RbCu3O2 (space group P-3m1, no. 164); DFT (r2SCAN); band gap pressure coefficient: 38.3 meV/GPa; theoretical band gap volume deformation potential: -0.72 eV; theoretical direct-gap volume deformation potential aV: -0.98 eV; bulk modulus (K): 18.8 GPa
C2H8Br3CuNO (space group P-1, no. 2); r2SCAN+rVV10; band gap pressure coefficient: -23.1 meV/GPa; theoretical band gap volume deformation potential: 0.38 eV; theoretical direct-gap volume deformation potential aV: 0.33 eV; logarithmic volume derivative of the magnetic moment: 0.04; bulk modulus (K): 16.3 GPa
Mn2O(BO3) (space group P21/c); r2SCAN+U; band gap pressure coefficient: -10.8 meV/GPa; theoretical band gap volume deformation potential: 1.46 eV; theoretical direct-gap volume deformation potential aV: 1.45 eV; logarithmic volume derivative of the magnetic moment: 0.13; bulk modulus (K): 134 GPa
RbFeF4 (space group P4/mbm, no. 127); r2SCAN+U; band gap pressure coefficient: -16.0 meV/GPa; theoretical band gap volume deformation potential: 0.69 eV; theoretical direct-gap volume deformation potential aV: 0.69 eV; logarithmic volume derivative of the magnetic moment: 0.02; bulk modulus (K): 43.1 GPa
Sr2CrSbO6 (space group P2_1/c, no. 14); r2SCAN+U; band gap pressure coefficient: 25.9 meV/GPa; theoretical band gap volume deformation potential: -4.40 eV; theoretical direct-gap volume deformation potential aV: -4.79 eV; logarithmic volume derivative of the magnetic moment: 0.16; bulk modulus (K): 170 GPa
Fe2OF2 (space group C2/c); r2SCAN+U; band gap pressure coefficient: 11.3 meV/GPa; theoretical band gap volume deformation potential: -1.24 eV; theoretical direct-gap volume deformation potential aV: -1.11 eV; logarithmic volume derivative of the magnetic moment: 0.08; bulk modulus (K): 110 GPa
C12H12BN8O4PbRe (space group P-1, no. 2); r2SCAN+rVV10; band gap pressure coefficient: -185 meV/GPa; theoretical band gap volume deformation potential: 2.74 eV; theoretical direct-gap volume deformation potential aV: 2.74 eV; bulk modulus (K): 14.8 GPa
C10H15CaNO9P2 (space group P-1, no. 2); r2SCAN+rVV10; band gap pressure coefficient: 17.8 meV/GPa; theoretical band gap volume deformation potential: -0.46 eV; theoretical direct-gap volume deformation potential aV: -0.64 eV; bulk modulus (K): 26.1 GPa
ZnGeN2 (space group P2_1/c, no. 14); DFT (r2SCAN); band gap pressure coefficient: 31.9 meV/GPa; theoretical band gap volume deformation potential: -5.33 eV; theoretical direct-gap volume deformation potential aV: -5.33 eV; bulk modulus (K): 167 GPa
pyrochlore Sn2Ta2O7; DFT (r2SCAN); band gap pressure coefficient: -18.1 meV/GPa; theoretical band gap volume deformation potential: 3.01 eV; theoretical direct-gap volume deformation potential aV: 2.44 eV; bulk modulus (K): 166 GPa
Ag2CdGeTe4 (space group I-42m, no. 121); r2SCAN+rVV10; band gap pressure coefficient: 42.6 meV/GPa; theoretical band gap volume deformation potential: -1.98 eV; theoretical direct-gap volume deformation potential aV: -1.98 eV; bulk modulus (K): 46.5 GPa
C34H42Cl2N2 (space group P-1, no. 2); r2SCAN+rVV10; band gap pressure coefficient: -20.7 meV/GPa; theoretical band gap volume deformation potential: 0.24 eV; theoretical direct-gap volume deformation potential aV: 0.12 eV; bulk modulus (K): 11.4 GPa
Sr3LaV2O8 (space group Amm2, no. 38); r2SCAN+U; band gap pressure coefficient: -10.3 meV/GPa; theoretical band gap volume deformation potential: 1.49 eV; theoretical direct-gap volume deformation potential aV: 1.27 eV; logarithmic volume derivative of the magnetic moment: 0.05; bulk modulus (K): 144 GPa
C2H7BaO8P (space group P2_1/c, no. 14); r2SCAN+rVV10; band gap pressure coefficient: -14.7 meV/GPa; theoretical band gap volume deformation potential: 0.43 eV; bulk modulus (K): 29.5 GPa
C13H7Cl3O3 (space group P-1, no. 2); r2SCAN+rVV10; band gap pressure coefficient: -177 meV/GPa; theoretical band gap volume deformation potential: 2.18 eV; theoretical direct-gap volume deformation potential aV: 2.18 eV; bulk modulus (K): 12.3 GPa
monoclinic La2ZnMnO6; r2SCAN+U; band gap pressure coefficient: 20.7 meV/GPa; theoretical band gap volume deformation potential: -3.37 eV; theoretical direct-gap volume deformation potential aV: -3.20 eV; logarithmic volume derivative of the magnetic moment: 0.42; bulk modulus (K): 163 GPa
K3(B12H12)Br (space group R-3m, no. 166); DFT (r2SCAN); band gap pressure coefficient: 130 meV/GPa; theoretical band gap volume deformation potential: -2.36 eV; theoretical direct-gap volume deformation potential aV: -2.81 eV; bulk modulus (K): 18.2 GPa
SrCaO2 (space group I41/amd); DFT (r2SCAN); band gap pressure coefficient: -4.2 meV/GPa; theoretical band gap volume deformation potential: 0.43 eV; theoretical direct-gap volume deformation potential aV: 0.43 eV; bulk modulus (K): 104 GPa
Ba2Mn(AsO4)2 (space group P2_1/c, no. 14); r2SCAN+U; band gap pressure coefficient: 16.8 meV/GPa; theoretical band gap volume deformation potential: -1.02 eV; theoretical direct-gap volume deformation potential aV: -0.98 eV; logarithmic volume derivative of the magnetic moment: 0.01; bulk modulus (K): 60.6 GPa
Li3Ga(BO3)2 (space group P-1, no. 2); DFT (r2SCAN); band gap pressure coefficient: 80.4 meV/GPa; theoretical band gap volume deformation potential: -4.58 eV; theoretical direct-gap volume deformation potential aV: -4.06 eV; bulk modulus (K): 56.9 GPa
CrSn(BO3)2 (space group P-1, no. 2); r2SCAN+U; band gap pressure coefficient: -33.8 meV/GPa; theoretical band gap volume deformation potential: 4.42 eV; theoretical direct-gap volume deformation potential aV: 4.57 eV; logarithmic volume derivative of the magnetic moment: 0.12; bulk modulus (K): 131 GPa
K3Nb3O6(BO3)2 (space group P31m, no. 157); DFT (r2SCAN); band gap pressure coefficient: -43.7 meV/GPa; theoretical band gap volume deformation potential: 5.06 eV; theoretical direct-gap volume deformation potential aV: 5.44 eV; bulk modulus (K): 116 GPa
K2Pb(OH)6 (space group R-3, no. 148); DFT (r2SCAN); band gap pressure coefficient: 26.4 meV/GPa; theoretical band gap volume deformation potential: -0.97 eV; theoretical direct-gap volume deformation potential aV: -0.97 eV; bulk modulus (K): 36.8 GPa
C16H24Cl2N2O4 (space group P-1, no. 2); r2SCAN+rVV10; band gap pressure coefficient: 10.2 meV/GPa; theoretical band gap volume deformation potential: -0.17 eV; theoretical direct-gap volume deformation potential aV: -0.12 eV; bulk modulus (K): 16.8 GPa